Compound & Space group & Functional & Enthalpy of mixing ΔH_mix from the P63mc end members TeAsCl and TeBiCl [meV per atom] \\
\hline
monoclinic Te₂BiAsCl₂ & Cm & HSE06+D3 & -0.686 \\